Calculations on a nanosheet of ordered MgBr₀.₅Cl₁.₅ with r²SCAN yield a conduction band minimum below the vacuum level of 2.60 eV. With r²SCAN, we obtain for the (010) surface plane of silver copper sulfide [Cmcm] (d_slab = 13.5 Å) a conduction band minimum below the vacuum level of 4.48 eV. With GGA-PBE, we obtain for a nanosheet of NbMoReS₆ a conduction band minimum below the vacuum level of 4.52 eV. Calculations on the (112̄0) surface plane of cadmium hafnate [R3c] (d_slab = 11.0 Å) with GGA-PBE yield a conduction band minimum below the vacuum level of 3.98 eV. Calculations on a sheet of HfSSe [P3m1] (1 layer) with PBE0@PBE (remark: doubtful: the k-mesh, or the interpolation on it, may be too coarse) yield a conduction band minimum below the vacuum level of 4.30 eV. Calculations on a nanosheet of ordered In₀.₅Ga₀.₅Se₀.₂₅S₀.₇₅ with PBE+D4 (remark: doubtful) yield a conduction band minimum below the vacuum level of 4.35 eV. Calculations on a nanosheet of CdCl2-type nickel chloride (2-layer stack) with rev-vdW-DF2 yield a conduction band minimum below the vacuum level of 5.75 eV. Calculations on the (010) surface plane of InGa₂N₃ [Imm2] (d_slab = 10.0 Å) with GGA-PBE yield a conduction band minimum below the vacuum level of 4.96 eV. Calculations on the (112̄0) surface plane of PbSnSSe [R3m] (d_slab = 12.8 Å) with HSE06@PBE yield a conduction band minimum below the vacuum level of 3.50 eV. Calculations on a neutral Cl vacancy defect (VCl) in a sheet of TiAsCl (cell size N_atoms = 36) with HSEsol (remark: doubtful) yield a conduction band minimum below the vacuum level of 3.90 eV. Calculations on the (100) surface of matlockite (PbFCl) [P4/nmm] (8.1 Å film) with LDA yield a conduction band minimum below the vacuum level of 3.26 eV. With GGA-PBE, we obtain for the (010) surface plane of ordered Sb₂Te₁.₅Se₁.₅ [Cm] (d_slab = 6.2 Å) a conduction band minimum below the vacuum level of 4.00 eV.